{"formula": "Ca2FeWO6", "sg": "Fm-3m, #225", "xc": "DFT-HSE06", "remark": "doubtful: the run may have ended in a false, metastable or unconverged electronic or spin state", "magnetic moment [μB per atom]": 0.00}
{"formula": "CuSiO3", "sg": "Pmma", "case": "+1% biaxial strain in the (001) plane, other dimensions held", "xc": "r2SCAN-L", "remark": "not the ground state", "magnetic moment [μB per atom]": 0.20}
{"formula": "FePd2Pt", "sg": "P4/mmm, #123", "xc": "TASK", "magnetic moment [μB per atom]": 1.16}
{"formula": "Sr2CrTaO6", "sg": "I4/m", "xc": "Hartree-Fock", "remark": "not the ground state", "magnetic moment [μB per atom]": 0.30}
{"formula": "YCo2Ag", "sg": "P4/mmm, #123", "xc": "r2SCAN+SOC", "magnetic moment [μB per atom]": 0.42}
{"formula": "CrCuTe4", "sg": "P2/m", "case": "+1.5% biaxial strain in the (100) plane", "xc": "DFT-r2SCAN", "magnetic moment [μB per atom]": 0.49}
{"formula": "D022 VPd3", "sg": "I4/mmm, #139", "case": "+2% biaxial (001) strain at constant perpendicular cell length", "xc": "optB88-vdW", "magnetic moment [μB per atom]": 0.19}
{"formula": "MoW2Co", "sg": "Ama2", "xc": "DFT-r2SCAN", "magnetic moment [μB per atom]": 0.56}
{"formula": "VTe2", "sg": "P63mc, #186", "xc": "DFT-PBEsol", "magnetic moment [μB per atom]": 0.41}
{"formula": "HfTiFe4", "sg": "F-43m, #216", "xc": "DFT (LDA)", "remark": "doubtful", "magnetic moment [μB per atom]": 0.96}
{"formula": "MnRu4Ga3", "sg": "R-3m, #166", "case": "in the unit cell of MnCo4Ga3", "xc": "DFT-PBEsol", "magnetic moment [μB per atom]": 0.28}
{"formula": "CrHfAs2", "sg": "P-3m1, #164", "case": "+2% biaxial (0001) strain at constant perpendicular cell length", "xc": "DFT-r2SCAN", "magnetic moment [μB per atom]": 0.00}
{"formula": "rutile VO2", "sg": "P42/mnm, #136", "case": "+2% uniaxial deformation along [110]", "xc": "DFT-PBEsol", "magnetic moment [μB per atom]": 0.32}
{"formula": "MnFe3Al2", "sg": "Cmmm, #65", "xc": "rMS-RPBEl", "magnetic moment [μB per atom]": 0.26}
{"formula": "WV2S5Te", "sg": "Cm, #8", "xc": "rVV10", "magnetic moment [μB per atom]": 0.11}
{"formula": "CoNiCd2", "sg": "P4/mmm", "xc": "DFT (LDA)", "remark": "doubtful", "magnetic moment [μB per atom]": 0.25}